Calculated properties

| formula | space group | case | functional | result |
|---|---|---|---|---|
| LaCaCu₂Ga₂ | P3̄m1 | - | r2SCAN | DOS within ~0.2 eV of E_F 0.789 states/eV per atom; ħω_p (directional average) 4.699 eV; free-carrier plasma energy in the ab plane 5.172 eV; intraband plasma frequency ω_p (E ∥ c) 3.570 eV; direction-averaged ρλ 11.88 10⁻¹⁶ Ω m²; basal-plane ρλ 10.17 10⁻¹⁶ Ω m² |
| Pt5Ag | Cmmm | on the lattice of Pt5Cu | LDA | DOS within ~0.2 eV of E_F 1.091 states/eV per atom |
| Ta3NbRh4In2 | Amm2 | -0.8% biaxial strain in the (010) plane | rev-vdW-DF2 | DOS within ~0.2 eV of E_F 0.777 states/eV per atom |
| RuTiAl | I4mm | +6.75% shear strain between [110] and [001] | LAK | DOS within ~0.2 eV of E_F 0.389 states/eV per atom; Fermi-surface average of v_F 2.634 10⁵ m/s; spin polarization around the Fermi energy 25.56 %; max. atomic spin moment m_s 0.621 μ_B |
| V₂NbSi₂ | P4/mbm | - | r2SCAN+SOC | DOS within ~0.2 eV of E_F 0.748 states/eV per atom |
| ZrSi2-type hafnium digermanide | - | - | rev-vdW-DF2 | DOS within ~0.2 eV of E_F 0.262 states/eV per atom |
| ZrAl | Pnma | - | r2SCAN+SOC | DOS within ~0.2 eV of E_F 0.429 states/eV per atom |
| ordered V₃Al₀.₅Ga₀.₅ | Pm3̄ | - | AM05 | DOS within ~0.2 eV of E_F 1.878 states/eV per atom |
| InBSb₂ | P4̄m2 | -2% uniaxial strain along [100] | r2SCAN | DOS within ~0.2 eV of E_F 0.092 states/eV per atom; total energy per atom referenced to zero strain 2.826 meV/atom; σ (uniaxial, tension positive) -1.655 GPa |
| Ga₃NSb₂ | I4̄m2 | - | PBEsol | DOS within ~0.2 eV of E_F 0.328 states/eV per atom |
| diindium sulfide (In₂S) | Cmcm | -3% biaxial strain in the (001) plane | r2SCAN | DOS within ~0.2 eV of E_F 0.195 states/eV per atom; mean biaxial stress (tension positive) -4.666 GPa |
| Hf2CTe | R-3m | - | r2SCAN-L | DOS within ~0.2 eV of E_F 0.324 states/eV per atom; Fermi-surface average of v_F 3.593 10⁵ m/s |
| TaNb₂N₃ | Cm | - | HISS | DOS within ~0.2 eV of E_F 0.023 states/eV per atom |
| Mo₂Ru₃Ni | P3m1 | +1.5% shear strain between [11-20] and [1-100] | r2SCAN+rVV10 | DOS within ~0.2 eV of E_F 1.005 states/eV per atom; total energy per atom referenced to zero strain 0.821 meV/atom; stress in shear 1.328 GPa |
| W₈Hg | I4/mmm | on the lattice of Ta8Hg | r2SCAN+SOC | DOS within ~0.2 eV of E_F 0.620 states/eV per atom |
| Ba₂Cu₃Al | Cm | - | PBEsol | DOS within ~0.2 eV of E_F 0.680 states/eV per atom; ħω_p (directional average) 3.229 eV; direction-averaged ρλ 19.79 10⁻¹⁶ Ω m² |
| ZrRuAg₂ | I4/mmm | - | HSE06 | DOS within ~0.2 eV of E_F 0.316 states/eV per atom; Fermi-surface average of v_F 4.777 10⁵ m/s |
| AlScIrPt | F4̄3m | on the lattice of MgScIrPt | PBEsol | DOS within ~0.2 eV of E_F 0.602 states/eV per atom; Fermi-surface average of v_F 5.077 10⁵ m/s; ħω_p (directional average) 5.704 eV; direction-averaged ρλ 9.434 10⁻¹⁶ Ω m² |
| PdCu₄Sb | F4̄3m | at 4 GPa | OFR2 | DOS within ~0.2 eV of E_F 0.387 states/eV per atom |
| WMoTiC₃ | P6̄ | - | PBEsol | DOS within ~0.2 eV of E_F 0.708 states/eV per atom |
| Ru₅Ni | P6̄m2 | - | r2SCAN-L | DOS within ~0.2 eV of E_F 1.006 states/eV per atom |
| AgCu₃Al₂ | P3m1 | - | LDA | DOS within ~0.2 eV of E_F 0.308 states/eV per atom |
| RhCu₂ | P6̄2m | - | PBEsol | DOS within ~0.2 eV of E_F 0.981 states/eV per atom; spin polarization around the Fermi energy -1.47 %; Hill shear modulus 25.94 GPa; isotropic Young's modulus in the Voigt–Reuss–Hill (VRH) scheme 74.49 GPa; elastic tensor component C11 259.1 GPa; elastic tensor component C12 179.2 GPa |
| tetragonal molybdenum(IV) oxide | - | - | r2SCAN+SOC | DOS within ~0.2 eV of E_F 0.206 states/eV per atom; max. atomic spin moment m_s 1.855 μ_B; magnitude of the largest atomic orbital magnetic moment 0.062 μ_B |